[PBEsol on HSE06 geometries] alpha-alumina (R3̄c), Sc-on-Al substitution, charge +1, spin 1/2, about C1 symmetry, nucleus: Al with 6 O at 1.84 to 1.97 Å, 1.92 Å from the atom with the most spin (remark: the sign means little, as η is near 1): aluminum-27 nuclear quadrupole coupling eQV_zz/h = 1.91 MHz
[r2SCAN on HSE06 geometries] aluminum nitride, complex of a Zr-on-Al substitution and a S-on-N substitution, charge +1, spin 1/2, about Cs symmetry, nucleus: Al with 4 N at 1.86 to 1.96 Å, 2.84 Å from the atom with the most spin: aluminum-27 nuclear quadrupole coupling eQV_zz/h = -5.29 MHz, spin-up minus spin-down electron count in the atom's Voronoi cell = 0.017 electrons